With HSE06, we obtain for (V_O + F) near the interface of amorphous SiO$_2$ with overlying orthorhombic HfO$_2$(100) (orthorhombic HfO$_2$ side, distance to interface 1 = 0.7 Å) (remark: one site in one model; a lower state of another sort isn't counted; not checked against measurements) a binding energy (positive if bound) relative to interstitial F 4.6 Å into the orthorhombic HfO2 (Fermi level at the VBM of orthorhombic HfO2) of 3.22 eV and a binding energy (positive if bound) relative to interstitial F 4.6 Å into the orthorhombic HfO2 (Fermi level at mid-gap of orthorhombic HfO2) of 3.22 eV.